Calculated properties

| Formula | Space group | System | Theory | Remark | Result |
|---|---|---|---|---|---|
| SrWO4 | C2/c | Pt incorporated on the W sublattice, substitution level 1/4 | DFT (PBEsol) | - | calculated maximum gap around the Fermi energy 1.396 eV; calculated E_gap (HOMO-LUMO) 0.058 eV |
| Cs2PbBr4 | C2/m | - | HSE06 hybrid DFT | - | minimum interatomic distance 3.020 Å |
| Ba2Sr2Se3Te | Pmmm | - | MACE-MPA-0 (machine-learned potential) | - | Hill shear modulus 23.47 GPa; Hill Young's modulus EH 58.56 GPa; Γ-point frequency of the computational cell's topmost phonon branch 137.4 cm-1; mixing energy relative to Ba4Se3Te and Sr4Se3Te in the Pmmm structure 30.64 meV atom⁻¹; νH 0.247; longitudinal wave velocity of the polycrystalline aggregate 3.876 km/s |
| CaYSe2F | P4/nmm | (100) face, film 4.0 angstroms in thickness | r2SCAN meta-GGA | - | calculated band gap Eg 2.00 eV |
| Hf3WAl8 | Cm | neutral vacant Hf site (next to 12 Al and 4 Hf), supercell size: 36 atoms | r2SCAN meta-GGA | - | average outward breathing displacement of the defect's nearest neighbours 0.015 Å; maximum host-atom displacement Δr_max 0.069 Å |
| PbSnSe2 | P4/nmm | (100) face, film 4.4 angstroms in thickness | HISS | - | valence band maximum below the vacuum level 5.28 eV |
| HfZrS2Te2 | Cm | - | DFT-LDA | - | DOS near EF (about ±0.2 eV) 0.131 states/eV per atom |
| Ba2Zn4AlSn3 | P-4m2 | - | DFT-LDA | doubtful | DOS near EF (about ±0.4 eV) 0.275 states/eV per atom |
| CsInBr3 | R-3 | - | GAM | doubtful | mean electronic dielectric constant ε∞ 5.707; long-wavelength index of refraction (isotropic average) 2.389 |
| Sc4PS4 | I4/m | (110) face, film 5.8 angstroms in thickness | DFT-LDA | - | DOS near EF (about ±0.2 eV) 0.628 states/eV per atom |
| Zr2Si | I4/mcm | Co incorporated on the Zr sublattice, substitution level 1/16 | r2SCAN meta-GGA | - | ΔE_sub 2.51 eV |
| Mg4B15Ge | P1 | large pair separation | r2SCAN meta-GGA | - | lattice parameter along the a axis 7.351 Å; cell parameter along the b axis 7.195 Å; c-axis lattice parameter 8.763 Å; shortest Ge–Ge distance 3.638 Å |
| AlGa5Si6P6 | Cm | - | DFT (PBEsol) | - | K0 87 GPa |
| LuBiO2 | R-3m | - | HSEsol | - | calculated band gap Eg 0.00 eV |
| RuIrCo4 | Amm2 | (010) face, film 6.5 angstroms in thickness | DFT (PBEsol) | - | E_vac − EF 4.62 eV |
| Al2TeSe4 | I4/m | neutral vacant Al site, supercell size: 28 atoms | optB88-vdW | doubtful | net spin magnetization integrated over the cell 0.005 μ_B; largest on-site spin moment 0.001 μ_B |
| InBr3 | C2/m | 2D slab, 2-layer slab | r²SCAN+D3(BJ) | - | energy of cleavage 0.18 J/m^2 |
| Mo3ReS4Se4 | Imm2 | neutral Re-on-Se antisite (next to 3 Mo), supercell size: 24 atoms | rVV10 | - | DOS near EF (about ±0.4 eV) 0.510 states/eV per atom |
| Ag12Zn3Ga | P4/mmm | neutral Ag-on-Zn antisite (site 1 of 2), supercell size: 32 atoms | HSE06 hybrid DFT | - | DOS near EF (about ±0.4 eV) 0.233 states/eV per atom |
| InGa3Al2N6 | P2 | neutral vacant N site (next to 1 Al, 2 Ga and 1 In), 24-atom simulation cell, with respect to the elemental phases | AM05 | doubtful: it includes the strain energy of another functional's geometry | formation energy 3.55 eV |
| akimotoite (MgSiO3) | R-3 | Co incorporated on the Mg sublattice, substitution level 1/8 | EV93 | - | net spin magnetization integrated over the cell 2.997 μ_B; largest on-site spin moment 2.609 μ_B |
| RhAl5 | I4/mcm | neutral Al vacancy (9-fold site), 48-atom cell, Al-rich | SCAN+rVV10 | doubtful: it includes the strain energy of another functional's geometry | formation energy 1.63 eV |
| LaYInGa | F-43m | - | r²SCAN+SOC | - | heat of formation -0.61 eV atom⁻¹ |
| Ca3Mg2In3 | Immm | - | PET-OMat-S (machine-learned potential) | - | Hill shear modulus 21.01 GPa; Hill Young's modulus EH 52.06 GPa; νH 0.239; longitudinal wave velocity of the polycrystalline aggregate 3.941 km/s; polycrystalline shear wave velocity 2.308 km/s; elastic-constant Debye temperature TD 253.9 K |